DFT results

crystal, symmetry, case, method, result
monoclinic InGaZnO4 (IGZO), No. 10, "Al incorporated on the Ga sublattice paired with an O self-interstitial, Ga and Zn ordered in rows, charge +1, spin 1/2, about Cs symmetry, nucleus: In with 6 O at 2.16 to 2.24 Å, 4.62 Å from the atom with the most spin", DD-PBE0 on HSE06 geometries, NQCC of ¹¹⁵In 186 MHz; spin density integrated over the atom's Voronoi cell -0.001 electrons
bixbyite In2O3, Ia-3, "interstitial O next to interstitial O, charge +1, spin 1/2, about C1 symmetry, nucleus: In with 5 O at 2.06 to 2.20 Å, 3.02 Å from the atom with the most spin", HSE06, NQCC of ¹¹⁵In 203 MHz; asymmetry of the EFG tensor 0.46; spin density integrated over the atom's Voronoi cell 0.002 electrons; l = 0 projected spin population in the atom's PAW sphere -0.001 electrons; site-projected net spin of p character (PAW sphere) -0.001 electrons; d-projected spin magnetization within the atom's PAW sphere 0.003 electrons